Relaxed structures from a DFT study of these cases:
- cleavage on the (10-11) plane of Mg (P63/mmc)
- the (10-11) surface of Mg (P63/mmc); cut between atomic planes 2.02 Å apart

They can include metastable forms, forms that only their symmetry keeps from distorting, and reference structures, such as a clean host or a free molecule. Many lattices were held, and may come from another functional. Learned potentials proposed many of the starting structures, and made any amorphous part.

A slab (14 Mg atoms), relaxed in r2SCAN with the first 4 atoms held:
14
Lattice="3.1731 0 0 1.5865 5.8327 0 0 0 29.1" pbc="T T F"
Mg 3.173 0.049 13.118
Mg 3.173 3.181 13.522
Mg 1.587 1.344 15.542
Mg 1.587 4.476 15.946
Mg 3.173 5.259 6.46
Mg 1.587 3.226 8.183
Mg 3.173 0.632 8.763
Mg 3.173 4.551 10.647
Mg 1.587 1.892 11.13
Mg 3.173 2.633 17.933
Mg 3.173 5.806 18.416
Mg 1.587 3.893 20.3
Mg 3.173 1.298 20.88
Mg 3.173 5.098 22.603

A slab (14 Mg atoms), relaxed in r2SCAN with the first 2 atoms held:
14
Lattice="3.1731 0 0 1.5865 5.8327 0 0 0 27.4" pbc="T T F"
Mg 1.587 1.342 13.521
Mg 1.587 4.474 13.925
Mg 1.58 3.271 6.225
Mg 3.166 0.608 6.59
Mg 3.165 4.597 8.617
Mg 1.582 1.891 9.059
Mg 3.168 0.046 11.077
Mg 3.173 3.181 11.494
Mg 3.174 2.635 15.953
Mg 3.179 5.771 16.37
Mg 1.592 3.925 18.388
Mg 3.182 1.22 18.83
Mg 3.181 5.209 20.857
Mg 1.594 2.545 21.221
